Simulation summary

With DFT (PBEsol), we obtain for ordered LiTa₀.₅Nb₀.₅O₃ in R3̄ (under biaxial strain of -2.4% in the (0001) plane) an elastic strain energy of 10.37 meV/atom and an avg. in-plane stress (+ = tension) of -6.289 GPa.

With DFT (PBEsol), we obtain for a two-dimensional (2D) nanosheet of PbZrBr₆ (biaxial strain ε∥ = -3%) an elastic strain energy of 5.500 meV/atom and an avg. in-plane σ2D (tension > 0) of -0.538 N/m.